Simulation summary

[ωB97X-D3(BJ)] gaseous CaBr2, name: calcium dibromide: centre-to-ligand Ca–Br distance = 2.598 Å, Br–Ca–Br angle = 180 °